* β-barium hexafluorozirconate: LDA (remark: doubtful: it relaxed to a cell whose proportions differ from the given one's by over 8%) calculated smallest direct gap 6.314 eV
* AlNi6Zr [P4/mmm], -3% biaxial strain parallel to (110): HSE06 N(E) within ~0.2 eV of EF 0.410 states/eV per atom, strain-induced change in total energy 22.83 meV/atom, average of the two in-plane principal stresses (tension taken as positive) -10.47 GPa